H interstitial in amorphous In<sub>2</sub>O<sub>3</sub> (180-atom model no. 7) was studied in HSE06 + transition-state theory with r²SCAN prefactors (remark: a learned potential made the glass; the activation energy is too high, to judge by measurements), where its log10 of the defect's diffusivity in cm²/s (charge +1, at 100 °C) equals -17.0, its log10 of the defect's diffusivity in cm²/s (charge +1, at 200 °C) equals -13.9, its log10 of the defect's diffusivity in cm²/s (charge +1, at 300 °C) equals -11.9 and its log10 of the defect's diffusivity in cm²/s (charge +1, at 400 °C) equals -10.4.
a two-layer ZrSSe on ZrSe<sub>2</sub> heterostructure in the AbC AcB stacking, with S-Zr-Se sequence from the bottom in the top layer (stacking sequence read from the bottom up, capital letters denote anions, lattice-matched by strain) was studied in optB86b-vdW (remark: not checked against measurements; sensitive to the choice of valence shells), where its interlayer spacing between the facing atomic planes equals 3.034 Å.
Within r²SCAN+rVV10, a shorted capacitor of wurtzite Al0.67Sc0.33N (0001) between Ta-ended TaN(111) electrodes (8 cation planes thick, ordered alloy with zigzag chains of the rarer cation, rock-salt TaN strained to fit the film, abrupt single-domain model, polarized from bottom to top, with one N vacancy in the outermost layer at the bottom interface, one per 55 Å², neutral cell) (remark: not checked against measurements; the electrode is strained by up to 5.4%; an electrode reconstructed) is found to have a distance from the emptied site to the nearest Ta (after relaxation) of 1.97 Å, a distance from the emptied site to the nearest Sc (after relaxation) of 2.04 Å, a distance from the emptied site to the nearest N (after relaxation) of 2.84 Å and a distance from the emptied site to the nearest Al (after relaxation) of 1.78 Å.
The reaction O-Co(C5H5)* + HCOOH → O-Co(O2CH)* + CpH (co-reactant's ligand exchange; following O-H* + CoCp2 → O-Co(C5H5)* + CpH; the grafted Co is bonded to one O and one OH of the surface) on silanol-terminated SiO<sub>2</sub>(101) in the α-cristobalite structure, α<sub>OH</sub> = 4.9 OH/nm² (single silanols only) (surface cell area 1.63 nm²) was studied in r²SCAN+rVV10 (remark: this method missed its lab check on barriers; a lower path may exist; a spin crossing wasn't calculated; its electronic state is in doubt; the reference surface isn't in its lowest form), where its activation barrier (from the adsorbed state) equals 0.77 eV, its transition-state energy (relative to the separated reactants) equals -0.31 eV and its overall barrier (largest rise from any state to a later one, desorption included) equals 1.01 eV.
Within ωB97M-V//ωB97X-D3(BJ), the gas-phase protolysis Cu(P(CH3)3)Cp + HI → Cu(P(CH3)3)I + CpH (remark: this method missed its lab check on activation energies) is found to have an activation enthalpy at 298 K (from separated reactants, singlet path) of 9.7 kJ/mol.
Within r2SCAN, rs-GaN with 16.7 cation% Mg and 8.33 cation% Ta (cell and ions relaxed to zero stress, single Ga<sub>36</sub>Mg<sub>8</sub>Ta<sub>4</sub>N<sub>48</sub> SQS cell) (remark: not checked against measurements) is found to have a lattice constant a of 4.267 Å.
As substituting for Mo in free-standing monolayer 2H-MoS<sub>2</sub> was studied in HSE06, where its highest stable charge equals 1 e and its lowest stable charge equals -1 e.
The etch step (*N)2(*NH)Si(OH) + HF(g) + NH3(g) → (*N)2(*NH)SiF + H2O(g) + NH3(g) (HF replacing OH, with NH3 as the proton's relay) on β-Si<sub>3</sub>N<sub>4</sub>(0001) surface with 6.0 OH groups and 6.0 NH groups per nm² (1.50 nm² supercell) was studied in RPBE//r²SCAN+rVV10 (remark: not checked against measurements; the surface is metastable, as it has a lower form), where its reaction energy (from the separated reactants to the separated products) equals -0.42 eV, its reaction energy (from the separated reactants to the adsorbed products, before desorption) equals -0.86 eV and its desorption energy of both gaseous products equals 0.44 eV.
Within HSE06, a H–Nb defect pair (H<sub>i</sub>–Nb<sub>Hf</sub>) in monoclinic HfO<sub>2</sub> (#14) (total magnetization (μB): 1 for q = +1, 0 for q = 0, metastable minimum for q = +1) (remark: a lower electronic state was found; one vibration describes it poorly; the host also self-traps holes; such values missed their lab check) is found to have an emission width at 0 K (hole capture at charge 0) of 0.53 eV.
A H–Ti defect pair (H<sub>i</sub>–Ti<sub>Hf</sub>) in hafnon (HfSiO<sub>4</sub>) (charge 0, spin 1/2, about C1 symmetry, nucleus: H with 1 O at 0.98 Å, part of the defect, 2.42 Å from the atom with the most spin) was studied in DD-PBE0 on HSE06 geometries, where its isotropic ¹H hyperfine coupling a equals 1.96 MHz, its axial ¹H hyperfine coupling b (A∥ = a + 2b) equals 5.98 MHz and its net spin on the atom (in its Voronoi cell) equals 0.009 electrons.
rutile GeO<sub>2</sub> (P42/mnm) containing 1.5×10²¹ cm⁻³ substitutional Nb on Ge sites (4.17% site fraction) (periodic dopants in the neutral charge state, lattice vectors of the r2SCAN-relaxed undoped host, spin-orbit effects omitted) was studied in LAK on r²SCAN geometries (remark: not checked against measurements), where its shift of the valence band edge on doping (aligned at the host's cores) equals -0.020 eV, its spectral weight kept by the valence band edge equals 99 %, its share of the valence band edge on Nb equals 0.1 %, its spin splitting of the valence band edge (minority minus majority) equals -0.001 eV, its shift of the conduction band edge on doping (aligned at the host's cores) equals 0.212 eV and its spectral weight kept by the conduction band edge equals 93 %.
Within r²SCAN with HSE06 band edges, Mn substituting for Al (Mn<sub>Al</sub>) in ordered Ga<sub>0.125</sub>Al<sub>0.875</sub>N (#8) (alloy with ordered site occupancy, 4b crystallographic site with 4 adjacent nitrogen atoms, 1.89 Å away on average) (remark: this method missed its lab check) is found to have a highest stable charge of 2 e and a lowest stable charge of -1 e.
A surface Zr atom (bonded to 6 O, and to O of the adsorbate; 1.1 Å below the adsorbate-free surface's top heavy atom) beside reacted acetylacetone (enol) (split into C5H7O2 (on Zr) and H (on O)) on hydroxylated monoclinic ZrO2(001), with 7.5 bridging OH per nm² (coverage 0.93 per nm²) was studied in r²SCAN+rVV10 (remark: other products may be lower), where its shortest bond length Zr-O equals 2.06 Å, its longest bond length Zr-O equals 2.29 Å and its bond length Zr-O (to the adsorbate) equals 2.13 Å.
the aqueous cleavage of the Ti-O bond of Ti(OH)3-OTi(OH)3 (a cluster model of TiO2) by F⁻ (3 further explicit waters, etchant at 1 mol/L, a path on which the metal first binds the new group) was studied in PBE0-D3(BJ)/SMD//B3LYP-D4 (remark: this method missed its lab check; includes the metal's uptake of water; the metal may hold too few waters; forms with a further bridge, which can be much lower, were left out), where its Gibbs energy of the second transition state relative to the separated reactants (Ti-O breaks, 25 °C) equals 49.2 kJ/mol and its Gibbs energy of the product complex relative to the separated reactants (25 °C) equals 17.6 kJ/mol.
bond scission in SiF<sub>3</sub>I* yielding SiF<sub>3</sub>* + I* on Si-terminated HfSi(210) (axes chosen so that b < c < a) was studied in harmonic transition-state theory on r²SCAN+rVV10//rev-vdW-DF2 (remark: the same calculation in rev-vdW-DF2 missed its lab check on barriers), where its log10 of the forward rate constant in s⁻¹ (200 °C) equals 10.6, its log10 of the forward rate constant in s⁻¹ (300 °C) equals 10.9, its log10 of the forward rate constant in s⁻¹ (400 °C) equals 11.1, its log10 of the backward rate constant in s⁻¹ (300 °C, per site at unit coverages) equals -1.4 and its log10 of the reaction probability per collision from the gas (300 °C) equals -0.1.
Within HSE06, Sn substituting for Al (Sn<sub>Al</sub>) in MgAl<sub>2</sub>O<sub>4</sub> spinel (#227) (remark: this method missed its lab check) is found to have a highest stable charge of 1 e.